Within r2SCAN meta-GGA, the (001) surface of ZrPd in Cmcm is found to have a γ_surf of 1.84 J m⁻².
Within r²SCANh, SiS2 in F222 is found to have a calculated band gap of 3.03 eV.
Li2ZnGeO4 in Pc was studied in AFQMC on the volume (against r²SCAN), where its AFQMC volume correction equals 0.6 %.
manganese sulfide in Pm-3m, No. 221 was studied in r2SCAN meta-GGA, where its magnetic moment per atom equals 0.00 μ_B/atom.